DFT results

SiO2/Si0.75Ge0.25(001) strained to Si, model's only Si atom bonded to three O and one Si in the Si0.75Ge0.25 in a stack
functional: PBEsol on HSE06 geometries
remark: atoms' shifts narrowly missed their lab check; one small model of the interface; the alloy is an ordered stand-in; the frozen core made Si's shifts 12% too large in test molecules
initial-state Si 2p binding-energy shift (relative to the mean line inside the Si0.75Ge0.25): 0.80 eV

HfO2/nitrided SiO2/Si(001), model's only Si atom bonded to three O and one N in the amorphous SiO2 on the channel's lower face in a stack
functional: PBEsol on HSE06 geometries
remark: atoms' shifts narrowly missed their lab check; one small model of the interface; the frozen core made Si's shifts 12% too large in test molecules; includes this model's interface dipole
initial-state Si 2p binding-energy shift (relative to the mean line inside the Si): 1.19 eV